Simulation summary

With DFT (PBEsol), we obtain for a foreign Mo atom on the (0001) crystal face of Ru (elemental ruthenium) [#194] (A step (close-packed, square microfacet) of the unreconstructed stepped (01-19) surface, 10.5 Å mean terrace width, A/B steps alternating, 1 Mo every 8.1 Å along the step) (remark: not checked against measurements) a binding energy to the step (from its best terrace site to its best step site, positive if it gathers at steps) of 0.16 eV, a change in the step energy per length (on moving the Mo from the terrace to the step) of -19 meV/Å, a log10 of the ratio of its best step site's occupancy to its best terrace site's (dilute Boltzmann estimate at 25 °C) of 2.6, a log10 of the ratio of its best step site's occupancy to its best terrace site's (dilute Boltzmann estimate at 200 °C) of 1.7 and a log10 of the ratio of its best step site's occupancy to its best terrace site's (dilute Boltzmann estimate at 400 °C) of 1.2.